Calculated properties

With PET-OMat-S (machine-learned potential), we obtain for ZrRh (space group Pm-3m, cubic) (remark: without LO-TO splitting) a highest-frequency Γ mode without LO–TO splitting of 158 1/cm. Calculations on Pt3Te2 (space group R32, rhombohedral) with PBEsol (remark: without LO-TO splitting) yield a highest-frequency Γ mode without LO–TO splitting of 188 1/cm. Calculations on Nb2MoIr (space group Fm-3m, cubic) with PBEsol (remark: without LO-TO splitting) yield a highest-frequency Γ mode without LO–TO splitting of 217 1/cm. Calculations on Ni3Au2Ga2 (space group R-3m, rhombohedral) with r²SCAN (remark: without LO-TO splitting) yield a highest-frequency Γ mode without LO–TO splitting of 257 1/cm. With PBEsol, we obtain for PdZn4 (space group Immm, orthorhombic) (remark: without LO-TO splitting) a highest-frequency Γ mode without LO–TO splitting of 194 1/cm. With MACE-MPA-0 (machine-learned potential), we obtain for Ba4AsBr5 (space group Immm) (remark: without LO-TO splitting) a highest-frequency Γ mode without LO–TO splitting of 131 1/cm. Calculations on V4Co5P5 (space group I-4, tetragonal) with PET-OMat-S (machine-learned potential) (remark: without LO-TO splitting) yield a highest-frequency Γ mode without LO–TO splitting of 397 1/cm. Calculations on SrO3 (space group P-42_1m, tetragonal) with MACE-MPA-0 (machine-learned potential) (remark: without LO-TO splitting) yield a highest-frequency Γ mode without LO–TO splitting of 807 1/cm. With EAM (force field), we obtain for FePtPdCu (space group F-43m) (remark: without LO-TO splitting) a highest-frequency Γ mode without LO–TO splitting of 228 1/cm. With PET-OMat-S (machine-learned potential), we obtain for PdNi2Ge4 (space group R-3m, rhombohedral) (remark: without LO-TO splitting) a highest-frequency Γ mode without LO–TO splitting of 250 1/cm. Calculations on FeMn2TiO6 (space group R3, rhombohedral) with r²SCAN (remark: without LO-TO splitting) yield a highest-frequency Γ mode without LO–TO splitting of 667 1/cm. With PBEsol, we obtain for LaTaN2O (space group P3_221, trigonal) (remark: without LO-TO splitting) a highest-frequency Γ mode without LO–TO splitting of 923 1/cm. With PBEsol, we obtain for Ta5Mn4Rh (space group P4/mmm, tetragonal) (remark: without LO-TO splitting) a highest-frequency Γ mode without LO–TO splitting of 284 1/cm. Calculations on Co2Zn2GaSn (space group Amm2) with MACE-MPA-0 (machine-learned potential) (remark: without LO-TO splitting) yield a highest-frequency Γ mode without LO–TO splitting of 252 1/cm. Calculations on Sc5Sb4Se (space group Immm, orthorhombic) with MACE-MPA-0 (machine-learned potential) (remark: without LO-TO splitting) yield a highest-frequency Γ mode without LO–TO splitting of 217 1/cm. With MACE-MPA-0 (machine-learned potential), we obtain for Ti2NbGe2 (space group P4/mbm) (remark: without LO-TO splitting) a highest-frequency Γ mode without LO–TO splitting of 262 1/cm. Calculations on SnPtO4 (space group I41md) with MACE-MPA-0 (machine-learned potential) (remark: without LO-TO splitting) yield a highest-frequency Γ mode without LO–TO splitting of 697 1/cm. With MACE-MPA-0 (machine-learned potential), we obtain for CoAu5In2 (space group Pmm2, orthorhombic) (remark: without LO-TO splitting) a highest-frequency Γ mode without LO–TO splitting of 140 1/cm. Calculations on V6CoPd (space group Pm-3, cubic) with SevenNet-l3i5 (machine-learned potential) (remark: without LO-TO splitting) yield a highest-frequency Γ mode without LO–TO splitting of 265 1/cm. Calculations on FeCoNi3 (space group R3m, rhombohedral) with MEAM (force field) (remark: without LO-TO splitting) yield a highest-frequency Γ mode without LO–TO splitting of 291 1/cm. With PBEsol, we obtain for Y2PdZn (space group P4/mmm) (remark: without LO-TO splitting) a highest-frequency Γ mode without LO–TO splitting of 177 1/cm. With PBEsol, we obtain for Co2NiCuAl4 (space group Pmm2, orthorhombic) (remark: without LO-TO splitting) a highest-frequency Γ mode without LO–TO splitting of 371 1/cm. Calculations on CH6BF4N3 (space group R3m, rhombohedral) (under 2 GPa pressure) with PET-OMat-S+D3(BJ) (machine-learned potential) (remark: without LO-TO splitting) yield a highest-frequency Γ mode without LO–TO splitting of 3553 1/cm. Calculations on In3Au2Sb5 (space group C2/m, monoclinic) with PET-MAD-S 1.6 (machine-learned potential) (remark: without LO-TO splitting) yield a highest-frequency Γ mode without LO–TO splitting of 133 1/cm.